Simulation summary

| formula | system | theory | remark | result |
|---|---|---|---|---|
| SiO2 on strained Si0.75Ge0.25(001), lattice-matched in-plane to Si | Si dangling bond (backed by two Si and one Ge, a centre of the Pb family) near the interface, 0.9 Å into the Si0.75Ge0.25 from interface 1, total charge 0, reaction: Si-F + H2O → Si-OH + HF | HSE06 | one path at one site in one model; the reactants have a lower arrangement; not checked against measurements | initial state (IS) energy with the noninteracting neutral passivated defect and H2O gas molecule as the reference 0.23 eV |
| near-interface Si dangling bond (back bonds: 2 Si, 1 O) in Al2O3 on Si(001) | 0.6 Å into the Si from interface 2, the lower (001) face of Si against Al2O3, total charge 0, reaction: Si-F + H2O → Si-OH + HF | HSE06 | one path at one site in one model; an end point may not be fully relaxed; not checked against measurements | initial state (IS) energy with the noninteracting neutral passivated defect and H2O gas molecule as the reference -0.73 eV; energy at the top of the reaction barrier, taking the isolated uncharged passivated site plus H2O in vacuum as zero 1.24 eV |